Calculated properties

The (110) facet of ordered Hf0.8Ti0.2N (#87) (19.9-Å-thick slab) was studied in HSE, where its computed band gap equals 0.00 eV. S3 Te4 Zn7 (#44) was studied in mBJ, where its computed band gap equals 1.89 eV. Within HSE06+D3(BJ), a nanosheet of ordered W0.6Mo0.4S1.2Se0.8 (#8) (2-layer-thick film) is found to have a computed band gap of 1.79 eV. Within HSE, the (110) facet of In1 Pd2 Zn1 (#225) (6.7-Å-thick slab) is found to have a computed band gap of 0.00 eV. NdCo2As2 (I4/mmm) was studied in HSE, where its computed band gap equals 0.00 eV. Within HISS, the (101) facet of Nb1 Sb1 Si1 (#129) (13.3-Å-thick slab) is found to have a computed band gap of 0.00 eV. Within r²SCAN, a (101) surface slab of Cr8 Mo1 (roughly 8 Å in thickness, a {310} face of the cubic parent, outermost chromium substituted with iron) (remark: doubtful) is found to have a computed band gap of 0.00 eV. Ag2Cu7 (Immm) was studied in r2SCAN+SOC, where its computed band gap equals 0.00 eV. Be2Cd3SSe4 (Imm2) was studied in PBEsol+D3, where its computed band gap equals 1.22 eV. Within HSE12, a nanosheet of Cl2 Nb1 Se2 (#2) (2-layer-thick film) is found to have a computed band gap of 2.39 eV. Within HSE, the (11-20) surface of KCrS2 (P-3m1) (7.2 Å film) is found to have a computed band gap of 1.32 eV. The (100) facet of Ge2 Mn1 Ni1 Y1 (#119) (8.0-Å-thick slab) was studied in HSE, where its computed band gap equals 0.00 eV. The (11-20) facet of K1 Sc1 Se2 (#166) (9.9-Å-thick slab) was studied in HSE, where its computed band gap equals 2.34 eV. Within HSE12s, Cs4Pb4I9Br3 (Pm) is found to have a computed band gap of 3.20 eV. B1 H4 Na1 (#137) was studied in GW (G0W0@r2SCAN), where its computed band gap equals 9.40 eV. The (100) facet of Cu2 Ga1 Ni3 (#65) (5.5-Å-thick slab) was studied in HSEsol+SOC, where its computed band gap equals 0.00 eV. Within HSE, ordered In0.25Al0.75N (#160) is found to have a computed band gap of 2.53 eV. Within GGA-PBEsol, the (11-20) facet of P2 Pt2 Sr1 Y1 (#164) (6.1-Å-thick slab) is found to have a computed band gap of 0.00 eV. The (311) facet of In1 Pd3 (#221) (6.0-Å-thick slab) was studied in HSE, where its computed band gap equals 0.00 eV. Within DFT-LDA, Ge2 In3 Mg3 Ni1 (#189) is found to have a computed band gap of 0.00 eV. NiCu3 (P4/mmm) was studied in HSE, where its computed band gap equals 0.00 eV. Experiment gives Cu0.75Ni0.25 (alloy, Fm-3m) a band gap of 0 eV (metallic, no gap). The (100) facet of Se5 Te1 (#5) (5.3-Å-thick slab) was studied in rev-vdW-DF2, where its computed band gap equals 0.43 eV. Within HSE, the (11-20) facet of η-Ti3N2 (4.5-Å-thick slab) is found to have a computed band gap of 0.00 eV. The (100) facet of Co1 Ni2 Pt1 (#119) (9.0-Å-thick slab) was studied in rev-vdW-DF2, where its computed band gap equals 0.00 eV. ordered Ba0.5Sr0.5Po (#123) was studied in WC, where its computed band gap equals 1.42 eV. The (110) surface of PdNiCu (I4mm) (3.7 Å film) was studied in PBEsol+DMFT, where its computed band gap equals 0.00 eV. Within DFT-LDA, a nanosheet of C2 Cu1 F6 O6 S2 (#2) (2-layer-thick film) is found to have a computed band gap of 0.00 eV. Within rev-vdW-DF2, Ba4 Br4 Ge1 (#12) is found to have a computed band gap of 0.39 eV. Au3 La1 Sr1 (#63) was studied in r2SCAN+rVV10, where its computed band gap equals 0.00 eV. Within HSE, Br1 Cl2 Li1 Mg1 (#11) is found to have a computed band gap of 6.15 eV. Within HSEsol, the (001) facet of Ag1 Cu3 In1 (#2) (6.1-Å-thick slab) is found to have a computed band gap of 0.00 eV. The (11-20) facet of Ag1 Co3 (#187) (3.9-Å-thick slab) was studied in r²SCAN, where its computed band gap equals 0.00 eV.